Simulation summary

1. tetragonal molybdenum cobalt nickel silicide (MoCoNiSi₆) (I4mm), -1.5% (001) biaxial strain: GGA-PBE calculated E_gap 0.00 eV
2. platinum selenide (PtSe₂), nanosheet, uniaxial strain of +4% in the sheet plane, transverse to the shortest primitive vector: GGA-PBEsol electron affinity (EA) 4.45 eV
3. tetragonal barium titanium niobium oxide (Ba₂TiNbO₆) (P4/mmm), under an applied pressure of 5 GPa: AM05 density of electronic states g(E) within roughly 0.2 eV on either side of the Fermi level 0.190 states/eV per atom
4. tetragonal NiPtAg₂Au₄ intermetallic (P4/mmm): GGA-PBEsol formation enthalpy 0.05 eV/atom
5. Ba10P5ClBr4 (R-3m): RPBE electron band mass 0.47 m_0
6. β-tridymite SiO₂ (P6₃/mmc): LAK electron band mass 0.59 m_0 [expt.: SiO2 (amorphous): electron mass = 0.5 m_e (film, tunnelling effective mass, thermally grown thin oxide, Fowler-Nordheim tunnelling)]
7. monoclinic barium bismuth tantalum oxide (Ba₂BiTaO₆) (P2₁/c): MACE-MPA-0 (machine-learned potential) formation enthalpy -2.59 eV/atom
8. hexagonal Cs₆S₂ICl (P-6m2): GGA-PBE calculated E_gap 1.76 eV
9. trigonal lanthanum yttrium oxide (LaYO₃) (P3m1): GW (G0W0 from PBE) calculated minimum vertical band gap 6.102 eV
10. cubic rubidium lead chloride (Rb₂PbCl₆) (Fm-3m): PBEsol+D3(BJ) Poisson's ratio (Hill) 0.289, longitudinal sound velocity v_l (polycrystalline) 2.835 km/s, transverse elastic wave velocity in the polycrystal 1.544 km/s, Debye temperature Θ_D from the average sound velocity 170.4 K
11. monoclinic Ge₃Si₃N₈ (C2), +0.5% strain applied along the [100] axis: PET-MAD-S 1.6 (machine-learned potential) E_strained − E_unstrained 0.292 meV atom⁻¹, stress along the uniaxial loading direction (positive for tension) 1.798 GPa
12. trigonal In₂GaP₂As (P-3m1): GGA-PBE density of electronic states g(E) within roughly 0.2 eV on either side of the Fermi level 0.452 states/eV per atom
13. AgCu7O4 (P2/m): GGA-PBE electron band mass 1.67 m_0
14. orthorhombic tantalum vanadium oxide (TaVO₄) (Cmmm), +1.6% (001) biaxial strain: LDA D(E_F) 0.499 states/eV per atom, degree of spin polarisation around E_F 85.72 %, highest spin moment of any atom 1.400 Bohr magnetons
15. trigonal zirconium platinum selenide (ZrPt₂Se₆) (P-3m1), -1.2% (0001) biaxial strain: rev-vdW-DF2 strain perpendicular to the (0001) plane 1.377 %
16. rhombohedral indium gallium aluminum phosphide (In₄GaAl₂P₇) (R3m), under an applied pressure of 2 GPa: SCAN electron band mass 0.16 m_0
17. CuAu-ordered AlGaN₂, -2% (001) biaxial strain: GGA-PBEsol volume per atom 10.7 Å³ per atom
18. tetragonal SI₂ (P4₂/mnm): rev-vdW-DF2 hole effective mass (harmonic mean over directions) 0.668 m_0, elastic modulus C11 13.65 GPa, elastic modulus C12 14.27 GPa, elastic modulus C13 4.25 GPa, elastic modulus C33 60.79 GPa
19. monoclinic CdSnGe₂O₇ (C2), +1% strain applied along the [100] axis: r²SCAN longest O–neighbour distance in the first coordination sphere 1.767 angstrom, average lateral strain -0.349 %
20. wurtzite AlN (P6₃mc), under an applied pressure of 9 GPa: LDA hole effective mass (harmonic mean over directions) 0.684 m_0
21. trigonal SnSiC₂ (P3m1): GGA-PBEsol calculated minimum vertical band gap 1.838 eV
22. tetragonal PVO₄ (I4₁/a): PBE+U (remark: doubtful) hole effective mass (harmonic mean over directions) 7.515 m_0
23. hexagonal SnSiO₄ (P6₃): GGA-PBEsol (remark: doubtful) calculated E_gap 3.04 eV
24. Ti2NbN3 (I4/mmm), +1.5% biaxial strain in the (001) plane: r²SCAN volume per atom 10.2 Å³ per atom